Simulation summary

TaW3S2Se6 [Pm], -1.5% uniaxial strain along [001]
functional: PBE+D3(BJ)
largest S–ligand distance in the first coordination shell: 2.424 Å
mean lateral strain ε_lat: 0.067 %

HfSi3C2Ge2 [P3m1, #156]
functional: r²SCAN
remark: doubtful: it includes the strain energy of another functional's geometry
ΔE_f: 0.09 eV/atom